InAl2P3 (P3m1), biaxially strained by +1% in the (0001) plane by DFT-r2SCAN => strain energy 2.422 meV per atom, average in-plane normal stress (+ tensile, − compressive) 1.745 GPa
MoSi2-type Ti2Pd (I4/mmm) by PBEsol+DMFT => largest long-lived d-shell local moment in the paramagnetic state 0.112 Bohr magnetons, largest instantaneous d-shell magnetic moment 1.665 Bohr magnetons, quasi-particle mass in units of the bare band mass 1.175
Ti3Nb3Si4 (Amm2) by DFT-r2SCAN => room-temperature resistivity 27.8 uOhm cm
silicon phosphide (SiP) (C2/m), uniaxial strain ε = +1.5% along [010] by PET-MAD-S 1.6+D3(BJ) (machine-learned potential) => lowest optical phonon frequency at Γ (imaginary shown as negative) 92.82 1/cm
V2PtSi2 (Immm) by DFT-HSE06 => computed VBM–CBM gap 0.00 eV
scandium(III) selenide (Sc2Se3) (R-3) by DFT (LDA) => volume per atom 23.0 Å3/atom
GaGeP (P3m1) by PBEsol0 => volume per atom 20.7 Å3/atom
CaYPd2 (P4/mmm) by DFT (LDA) (remark: doubtful: it includes the strain energy of another functional's geometry) => E_f -0.78 eV/atom
Mg2STe (I-42d), at 3 GPa by TPSS => computed VBM–CBM gap 2.86 eV
Fe2O5 (C2/m), cell parameters taken from Ru2O5 by PET-OMat-S (machine-learned potential) => lowest optical phonon frequency at Γ (imaginary shown as negative) 136.4 1/cm
Ru7Rh (P-6m2) by r2SCAN+SOC => volume per atom 13.5 Å3/atom
TlTeS (P1), biaxially strained by +2.25% in the (001) plane by MS1 => volume per atom 33.6 Å3/atom
HfTiZn2 (P4mm) by DFT-HSE06 => lowest optical phonon frequency at Γ (imaginary shown as negative) 110.1 1/cm
BeCdSn2As4 (I-4) by DFT-HSE06 => computed direct band gap 0.796 eV
In3GaSb4Se4 (Cm) by HSE06+D3(BJ) => effective mass of electrons 0.36 m_0
HfTi2Sn (Pmmm) by GAM => mean density of states in a window of roughly ±0.2 eV centred on EF 1.147 states/eV per atom, mean carrier speed at the Fermi energy 2.488 10⁵ m/s, polarization-averaged intraband plasma energy 3.488 eV, direction-averaged resistivity scaling figure of merit (ρ0λ) 13.01 10⁻¹⁶ Ω m²
Sc2SeS (P6_3/mmc) by DFT-HSE06 (remark: without LO-TO splitting) => highest phonon wavenumber at q = 0 (without LO–TO splitting) 368 1/cm
wolframite-type magnesium molybdate by MACE-MPA-0 (machine-learned potential) => bulk modulus B 124 GPa
HgSc4Sb4S (R3m) by WC => effective mass of electrons 0.38 m_0
Na7LiTe4 (P-43m) by PET-OMat-S (machine-learned potential) => Hill shear modulus 10.07 GPa, polycrystalline Young's modulus (Hill) 25.64 GPa, largest normal-mode wavenumber at the simulation cell's Brillouin-zone center 219.9 1/cm, excess enthalpy over a mechanical mixture of Fm-3m Li2Te and Fm-3m Na2Te 14.94 meV per atom, Hill-averaged Poisson ratio 0.273, isotropic aggregate VP 3.301 km s⁻¹
MgHgZn2Te4 (I-42m) by DFT-r2SCAN => density 5.713 g/cc, nearest-neighbor distance averaged over all atoms 2.701 angstrom, a 6.276 angstrom, length of lattice vector c 12.78 angstrom, average nearest-neighbor distance at the 4-coordinate Te site 2.736 angstrom
MgPt3In2 (P-3m1) by MACE-MPA-0 (machine-learned potential) => stiffness matrix element C11 171.0 GPa, stiffness matrix element C12 114.0 GPa, stiffness matrix element C13 88.32 GPa, stiffness matrix element C33 215.6 GPa, stiffness matrix element C44 3.79 GPa
Ag3Au (P6_3/mmc) by r2SCAN+SOC => volume per atom 17.3 Å3/atom
Mo4STe7 (P3m1), -2% uniaxial strain along [0001] by r2SCAN+rVV10 => lowest optical phonon frequency at Γ (imaginary shown as negative) 18.22 1/cm